According to mBJ, ordered Sc0.5Al0.25Ga0.25N (P4/mmm) (superlattice with 1/1 periodicity) has a hole eff. mass (directional harmonic avg.) of 0.381 m0.
According to DFT (PBE), Li3PSe2S2 (P-42m) (superlattice with 2/2 periodicity) has a hole eff. mass (directional harmonic avg.) of 1.884 m0.
According to DFT (PBE), K2PtSe2 (Immm) (remark: doubtful) has a hole eff. mass (directional harmonic avg.) of 1.713 m0.
At the DFT (PBEsol) level, CsSnClI2 (P4/mmm) (remark: doubtful: the gap is so narrow that the bands may be inverted) shows a hole eff. mass (directional harmonic avg.) of 0.036 m0.
At the DFT (PBEsol) level, ordered Cd0.5Zn0.5Se0.5S0.5 (P3m1) shows a hole eff. mass (directional harmonic avg.) of 0.246 m0.
According to PW91, ordered YTa0.5Nb0.5O4 (P1) (superlattice with 2/2 periodicity) has a hole eff. mass (directional harmonic avg.) of 1.918 m0.
According to DFT (PBE), sinoite (disilicon dinitride oxide) has a hole eff. mass (directional harmonic avg.) of 2.461 m0.
At the DFT (PBEsol) level, CeHfO4 (P4/mmm) (1 + 1 superlattice) (remark: doubtful) shows a hole eff. mass (directional harmonic avg.) of 1.335 m0.